First-principles data

2H-tungsten diselenide, Zr replacing W
functional: DD-RSH-CAM
shortest Zr–Se separation, defect charge 0: 2.60 Å
displacement of Zr from the lattice site in charge state 0: 0.02 Å

monoclinic arsenic triselenide (space group No. 14), Zr replacing As, 4e position, CN = 3 (Se), average neighbour distance 2.42 Å
functional: DD-RSH-CAM
remark: this charge state isn't settled
shortest Zr–Se separation, defect charge -2: 2.63 Å
displacement of Zr from the lattice site in charge state -2: 0.71 Å